Formula & System & Theory & Remark & Result \\
\hline
H–N bond cleavage in adsorbed NH, leaving H* and N*, on NiSi(111) with mixed Ni/Si termination & - & rev-vdW-DF2 & not checked against measurements & reaction energy (each species adsorbed separately) 0.17 eV \\
N₂H₄(ads) → NH₂NH(ads) + H(ads) on Rh(111) at a Cl precoverage of 6.0 nm⁻² & 1.01 nm² of surface per periodic cell & RPBE//rev-vdW-DF2 & not checked against measurements & reaction energy (each species adsorbed separately) 0.34 eV \\
a-Si₃N₄ with 4.3 NH₂/nm² and 4.3 NH/nm² & reaction N-H* + HfCpCl3 → N-Hf(C5H5)Cl2* + HCl (HfCpCl3 = trichloro(cyclopentadienyl)hafnium), cell footprint 1.16 nm² & rev-vdW-DF2//r²SCAN+rVV10 & not checked against measurements; its edge-sharing tetrahedra may be unusually reactive; one patch of a glass that a learned potential made; the adsorbed by-product has given its proton to another atom; the slab has a lower form & reaction energy (from the separated reactants to the adsorbed products) -0.74 eV; desorption energy of the gaseous product 0.60 eV \\
bare Ru(0001) slab & reaction Ta(NMe2)5 → C10H29N5Ta* + H* (by C-H scission; Ta(NMe2)5 = pentakis(dimethylamido)tantalum), cell footprint 1.01 nm² & r²SCAN+rVV10 & not checked against measurements & reaction energy (from the separated reactants to the adsorbed products, with the surface annealed) -3.26 eV \\